Relaxed structures from a DFT study of octafluorocyclobutane adsorbed on hydroxylated bixbyite Y2O3(111), with 3.1 bridging OH per nm²

They can include metastable forms and reference structures, such as a clean host or a free molecule. Learned potentials proposed many of the starting structures, and made any amorphous part.

A slab (C4F8H12O78Y48), relaxed in r2SCAN+rVV10 with the first 49 atoms held:
150
Lattice="14.9658 0 0 -7.4829 12.9608 0 0 0 32" pbc="T T F"
H -1.825 3.313 5.002
H 5.525 9.718 5.001
H -3.696 12.884 5
H 0.259 6.599 5.153
H -1.896 9.438 5.152
H 1.629 9.884 5.155
O -1.912 3.443 5.949
O 5.454 9.578 5.948
O -3.539 12.895 5.947
O 0.044 6.606 6.089
O -1.782 9.615 6.089
O 1.737 9.692 6.09
O 3.625 6.319 6.573
O -3.821 6.657 6.573
O 0.195 12.936 6.573
O 10.947 0.073 6.771
O 9.253 3.142 6.771
O 2.075 3.438 6.77
O 5.58 3.372 6.772
O 7.615 6.438 6.772
O 9.425 9.44 6.77
Y -1.958 5.545 7.085
Y 3.656 8.487 7.086
Y -1.699 11.879 7.085
Y 3.739 2.058 7.239
Y 7.326 2.067 7.162
Y 11.31 2.204 7.24
Y 9.509 5.306 7.162
Y 5.612 5.577 7.162
Y 7.397 8.688 7.24
Y 1.765 5.472 7.426
Y -0.001 8.637 7.362
Y -3.624 8.691 7.426
Y 1.857 11.748 7.427
Y 0.221 2.395 7.503
Y -5.519 11.567 7.505
Y 5.295 11.95 7.504
O 1.839 0.818 7.775
O 13.335 1.179 7.775
O 7.274 10.954 7.776
O 5.481 0.798 8.087
O 11.531 4.343 8.086
O -0.264 4.528 8.118
O 5.435 7.81 8.087
O 3.69 10.464 8.118
O -3.429 10.92 8.118
O -1.657 7.545 8.301
O 1.773 7.75 8.301
O -0.12 10.617 8.302
O 7.571 2.312 9.307
O 5.703 5.243 9.308
O 9.175 5.398 9.309
O 11.025 1.926 9.477
O 3.641 2.444 9.477
O 7.781 8.581 9.479
O 2.046 5.157 9.643
O -4.038 8.606 9.644
O 1.99 12.147 9.644
O 0.229 2.148 9.732
O -5.737 11.685 9.734
O 5.505 12.081 9.733
Y 2.102 0.946 10.111
Y 13.093 1.343 10.11
Y 7.253 10.663 10.112
Y 5.616 1.341 10.189
Y 10.992 4.189 10.188
Y 5.84 7.421 10.189
Y 0.006 4.32 10.323
Y -3.743 10.791 10.324
Y 3.734 10.8 10.322
Y 7.483 4.316 10.358
Y 9.129 1.213 10.486
Y 3.973 4.441 10.487
Y 1.878 7.293 10.535
Y 9.346 7.295 10.491
Y -2.102 7.685 10.535
Y 0.223 10.933 10.538
O -0.222 6.486 10.908
O 1.974 9.519 10.911
O -1.755 9.907 10.912
O 4.025 0.022 11.009
O 12.931 3.472 11.008
O 5.49 9.459 11.009
O 7.185 0.058 11.189
O 11.318 6.19 11.189
O 3.946 6.703 11.189
O 5.786 3.229 11.392
O 9.273 3.388 11.389
O 7.392 6.33 11.391
O 13.184 0.867 12.345
O 1.644 1.108 12.348
O 7.622 10.976 12.353
O 0.274 4.121 12.53
O -4.057 10.659 12.53
O 3.773 11.132 12.529
O 9.532 0.825 12.585
O 3.436 4.286 12.585
O 9.478 7.839 12.595
O -1.833 7.801 12.85
O 1.642 7.463 12.855
O 0.194 10.641 12.857
Y -0.204 6.239 13.145
Y 2.178 9.658 13.148
Y -1.759 3.156 13.214
Y 5.622 9.86 13.213
Y -1.981 10.011 13.151
Y -3.869 12.903 13.216
Y -0.001 -0.001 13.284
Y 3.656 6.43 13.423
Y -3.733 6.575 13.423
Y 0.083 12.902 13.424
Y 9.355 3.046 13.541
Y 5.451 3.327 13.543
Y 7.65 6.563 13.542
Y 11.318 0.146 13.57
Y 1.953 3.083 13.572
Y 9.178 9.728 13.579
O 7.347 2.188 13.924
O -2.061 5.195 13.876
O 9.401 5.255 13.912
O 5.713 5.494 13.923
O 4.013 8.571 13.88
O -1.952 12.144 13.874
O 3.811 1.967 14.096
O 11.355 2.312 14.093
O 7.269 8.665 14.096
O -0.048 2.031 14.56
O 5.745 11.915 14.554
O -5.701 11.983 14.562
O 1.888 5.213 14.701
O -3.878 8.732 14.686
O 2.026 11.977 14.698
H -0.282 2.038 15.491
H 5.854 11.711 15.486
H -5.58 12.17 15.497
H 1.799 5.337 15.649
H -3.733 8.761 15.635
H 1.962 11.842 15.647
F 8.388 7.184 16.246
F 5.714 7.4 16.457
F 5.914 9.593 16.464
F 8.619 9.347 16.612
C 7.932 8.237 16.936
C 6.372 8.44 16.959
C 7.915 7.994 18.49
C 6.408 8.418 18.534
F 8.097 6.708 18.807
F 5.582 7.549 19.116
F 6.241 9.639 19.063
F 8.749 8.763 19.195

A slab (C4F8H12O78Y48), relaxed in r2SCAN+rVV10 with the first 49 atoms held:
150
Lattice="14.9658 0 0 -7.4829 12.9608 0 0 0 32" pbc="T T F"
H -1.825 3.313 5.002
H 5.525 9.718 5.001
H -3.696 12.884 5
H 0.259 6.599 5.153
H -1.896 9.438 5.152
H 1.629 9.884 5.155
O -1.912 3.443 5.949
O 5.454 9.578 5.948
O -3.539 12.895 5.947
O 0.044 6.606 6.089
O -1.782 9.615 6.089
O 1.737 9.692 6.09
O 3.625 6.319 6.573
O -3.821 6.657 6.573
O 0.195 12.936 6.573
O 10.947 0.073 6.771
O 9.253 3.142 6.771
O 2.075 3.438 6.77
O 5.58 3.372 6.772
O 7.615 6.438 6.772
O 9.425 9.44 6.77
Y -1.958 5.545 7.085
Y 3.656 8.487 7.086
Y -1.699 11.879 7.085
Y 3.739 2.058 7.239
Y 7.326 2.067 7.162
Y 11.31 2.204 7.24
Y 9.509 5.306 7.162
Y 5.612 5.577 7.162
Y 7.397 8.688 7.24
Y 1.765 5.472 7.426
Y -0.001 8.637 7.362
Y -3.624 8.691 7.426
Y 1.857 11.748 7.427
Y 0.221 2.395 7.503
Y -5.519 11.567 7.505
Y 5.295 11.95 7.504
O 1.839 0.818 7.775
O 13.335 1.179 7.775
O 7.274 10.954 7.776
O 5.481 0.798 8.087
O 11.531 4.343 8.086
O -0.264 4.528 8.118
O 5.435 7.81 8.087
O 3.69 10.464 8.118
O -3.429 10.92 8.118
O -1.657 7.545 8.301
O 1.773 7.75 8.301
O -0.12 10.617 8.302
O 7.569 2.315 9.307
O 5.7 5.243 9.309
O 9.173 5.397 9.308
O 11.024 1.927 9.476
O 3.641 2.445 9.478
O 7.78 8.581 9.478
O 2.046 5.157 9.643
O -4.035 8.606 9.645
O 1.991 12.148 9.644
O 0.229 2.147 9.732
O -5.735 11.683 9.734
O 5.504 12.08 9.734
Y 2.102 0.945 10.11
Y 13.092 1.343 10.109
Y 7.253 10.663 10.11
Y 5.616 1.342 10.189
Y 10.991 4.189 10.188
Y 5.838 7.421 10.19
Y 0.002 4.321 10.32
Y -3.74 10.79 10.324
Y 3.733 10.801 10.326
Y 7.481 4.318 10.36
Y 9.129 1.215 10.484
Y 3.971 4.442 10.49
Y 1.876 7.292 10.536
Y 9.347 7.296 10.488
Y -2.099 7.683 10.54
Y 0.226 10.935 10.538
O -0.22 6.485 10.914
O 1.975 9.518 10.913
O -1.75 9.906 10.914
O 4.026 0.022 11.008
O 12.928 3.47 11.004
O 5.49 9.46 11.009
O 7.186 0.059 11.187
O 11.319 6.189 11.189
O 3.944 6.703 11.192
O 5.783 3.23 11.394
O 9.272 3.393 11.391
O 7.389 6.332 11.393
O 13.181 0.864 12.345
O 1.644 1.105 12.345
O 7.622 10.978 12.347
O 0.268 4.108 12.518
O -4.047 10.659 12.531
O 3.77 11.126 12.54
O 9.535 0.831 12.579
O 3.433 4.288 12.592
O 9.481 7.838 12.586
O 1.647 7.465 12.857
O -1.831 7.802 12.86
O 0.201 10.644 12.861
Y -1.762 3.153 13.21
Y -0.197 6.226 13.157
Y 2.175 9.65 13.152
Y 5.631 9.859 13.212
Y -1.972 10.013 13.151
Y -3.866 12.902 13.215
Y 7.482 12.958 13.281
Y 3.646 6.424 13.426
Y -3.734 6.577 13.424
Y 0.085 12.91 13.425
Y 9.354 3.052 13.542
Y 5.449 3.329 13.545
Y 7.644 6.572 13.543
Y 11.314 0.148 13.573
Y 1.943 3.076 13.566
Y 9.181 9.725 13.573
O 7.347 2.194 13.924
O -2.064 5.191 13.872
O 9.392 5.264 13.925
O 5.71 5.497 13.93
O 4.027 8.568 13.893
O -1.948 12.148 13.874
O 3.808 1.968 14.096
O 11.352 2.313 14.094
O 7.284 8.674 14.097
O -0.05 2.026 14.558
O 5.754 11.91 14.554
O -5.699 11.983 14.56
O 1.794 5.207 14.667
O -3.906 8.72 14.7
O 2.007 12.031 14.707
H -0.283 2.04 15.49
H 5.861 11.705 15.486
H -5.575 12.181 15.491
H 1.734 5.342 15.616
H -3.751 8.732 15.648
H 1.932 11.883 15.653
F 3.711 6.787 16.164
F 2.205 9.04 16.175
F 4.053 10.225 16.323
F 5.513 7.985 16.573
C 4.228 7.823 16.846
C 3.401 9.16 16.783
C 3.934 7.724 18.391
C 3.266 9.142 18.352
F 3.057 6.755 18.688
F 2.017 9.199 18.816
F 4.016 10.084 18.938
F 5.01 7.623 19.169

A slab (C4F8H12O78Y48), relaxed in r2SCAN+rVV10 with the first 49 atoms held:
150
Lattice="14.9658 0 0 -7.4829 12.9608 0 0 0 32" pbc="T T F"
H -1.825 3.313 5.002
H 5.525 9.718 5.001
H -3.696 12.884 5
H 0.259 6.599 5.153
H -1.896 9.438 5.152
H 1.629 9.884 5.155
O -1.912 3.443 5.949
O 5.454 9.578 5.948
O -3.539 12.895 5.947
O 0.044 6.606 6.089
O -1.782 9.615 6.089
O 1.737 9.692 6.09
O 3.625 6.319 6.573
O -3.821 6.657 6.573
O 0.195 12.936 6.573
O 10.947 0.073 6.771
O 9.253 3.142 6.771
O 2.075 3.438 6.77
O 5.58 3.372 6.772
O 7.615 6.438 6.772
O 9.425 9.44 6.77
Y -1.958 5.545 7.085
Y 3.656 8.487 7.086
Y -1.699 11.879 7.085
Y 3.739 2.058 7.239
Y 7.326 2.067 7.162
Y 11.31 2.204 7.24
Y 9.509 5.306 7.162
Y 5.612 5.577 7.162
Y 7.397 8.688 7.24
Y 1.765 5.472 7.426
Y -0.001 8.637 7.362
Y -3.624 8.691 7.426
Y 1.857 11.748 7.427
Y 0.221 2.395 7.503
Y -5.519 11.567 7.505
Y 5.295 11.95 7.504
O 1.839 0.818 7.775
O 13.335 1.179 7.775
O 7.274 10.954 7.776
O 5.481 0.798 8.087
O 11.531 4.343 8.086
O -0.264 4.528 8.118
O 5.435 7.81 8.087
O 3.69 10.464 8.118
O -3.429 10.92 8.118
O -1.657 7.545 8.301
O 1.773 7.75 8.301
O -0.12 10.617 8.302
O 7.571 2.313 9.308
O 5.704 5.242 9.308
O 9.175 5.399 9.309
O 11.025 1.927 9.477
O 3.641 2.444 9.477
O 7.781 8.581 9.479
O 2.047 5.156 9.643
O -4.039 8.606 9.645
O 1.989 12.148 9.644
O 0.229 2.147 9.732
O -5.737 11.685 9.734
O 5.505 12.081 9.734
Y 2.102 0.946 10.111
Y 13.093 1.343 10.11
Y 7.253 10.663 10.113
Y 5.616 1.342 10.189
Y 10.992 4.189 10.188
Y 5.84 7.42 10.189
Y 0.006 4.32 10.323
Y -3.743 10.791 10.324
Y 3.733 10.801 10.322
Y 7.484 4.318 10.359
Y 9.129 1.214 10.487
Y 3.974 4.442 10.487
Y 1.878 7.292 10.535
Y 9.345 7.296 10.493
Y -2.102 7.685 10.534
Y 0.222 10.933 10.539
O -0.222 6.485 10.907
O 1.973 9.519 10.911
O -1.756 9.908 10.912
O 4.025 0.022 11.008
O 12.931 3.472 11.008
O 5.49 9.459 11.008
O 7.184 0.059 11.19
O 11.316 6.191 11.19
O 3.946 6.703 11.19
O 5.786 3.23 11.393
O 9.273 3.39 11.391
O 7.391 6.331 11.393
O 13.183 0.866 12.346
O 1.643 1.109 12.348
O 7.623 10.975 12.354
O 0.275 4.121 12.53
O -4.058 10.661 12.53
O 3.771 11.132 12.53
O 9.531 0.827 12.585
O 3.436 4.287 12.586
O 9.474 7.84 12.599
O -1.831 7.8 12.845
O 1.642 7.462 12.856
O 0.194 10.641 12.859
Y -0.205 6.24 13.144
Y 2.177 9.656 13.148
Y -1.76 3.156 13.215
Y 5.622 9.859 13.211
Y -1.984 10.01 13.154
Y -3.869 12.904 13.214
Y 7.482 12.959 13.283
Y 3.656 6.43 13.425
Y -3.731 6.576 13.422
Y 0.082 12.903 13.425
Y 9.355 3.049 13.542
Y 5.451 3.329 13.544
Y 7.65 6.568 13.546
Y 11.316 0.146 13.57
Y 1.953 3.083 13.573
Y 9.18 9.728 13.587
O 7.347 2.19 13.926
O -2.062 5.195 13.876
O 9.399 5.26 13.916
O 5.712 5.497 13.93
O 4.014 8.572 13.879
O -1.953 12.145 13.875
O 3.812 1.968 14.096
O 11.354 2.312 14.094
O 7.27 8.675 14.113
O -0.048 2.03 14.56
O 5.741 11.908 14.552
O -5.702 11.988 14.56
O 1.894 5.21 14.704
O -3.854 8.742 14.675
O 2.023 11.985 14.702
H -0.282 2.038 15.492
H 5.853 11.702 15.483
H -5.577 12.173 15.494
H -3.724 8.755 15.627
H 1.804 5.337 15.652
H 1.959 11.849 15.651
F 7.849 6.838 16.311
F 5.797 7.631 16.447
F 8.769 9.394 16.465
C 7.018 7.691 16.944
F 6.731 10.109 16.877
C 7.62 9.137 17.109
C 7.083 7.498 18.508
C 7.826 8.872 18.646
F 7.779 6.439 18.923
F 9.117 8.735 18.976
F 5.872 7.507 19.077
F 7.24 9.758 19.453
